* hexagonal GeO$_2$, v$_{\mathrm{Ge}}$-v$_{\mathrm{O}}$ pair, charge +1, spin 1/2, about C1 symmetry, nucleus: Ge with 4 O at 1.70 to 1.92 Å, part of the defect, 4.25 Å from the atom with the most spin: DFT-HSE06 (remark: the isotropic part lacks core polarization) isotropic ⁷³Ge hyperfine coupling a 0.03 MHz, axial ⁷³Ge hyperfine coupling b (A∥ = a + 2b) -0.03 MHz